Computed values

| compound | system | theory | remark | log10 uptake-rate ratio, Cu(111) over HfO2, at 150 °C (lower bound) | log10 uptake-rate ratio, Cu(111) over HfO2, at 250 °C (lower bound) | log10 uptake-rate ratio, Cu(111) over HfO2, at 350 °C (lower bound) | orders of magnitude by which uptake on Cu(111) is faster than on HfO2 at 150 °C, upper limit | orders of magnitude by which uptake on Cu(111) is faster than on HfO2 at 250 °C, upper limit | orders of magnitude by which uptake on Cu(111) is faster than on HfO2 at 350 °C, upper limit |
|---|---|---|---|---|---|---|---|---|---|
| clean copper (111) versus OH-terminated amorphous HfO2 (6.7 OH/nm²) | initial uptake of HfCl4 after the inhibitor bis(dimethylamino)dimethylsilane (100 Pa; a layer with a one-molecule gap in each cell wherever it stays), under 10 Pa of precursor | transition-state theory on optB88-vdW//r2SCAN+rVV10 (no better than guessing on published processes) | r2SCAN+rVV10 missed its lab check on sticking probabilities; first steps on ideal surfaces, not a film's selectivity; one patch of a glass that a learned potential made; the limits are for a further step that takes 1 s or no time; this approach missed its lab check on selectivity; uptake on HfO2 may be too high | -8.1 | -9.6 | -10.6 | 0.0 | 0.0 | 0.0 |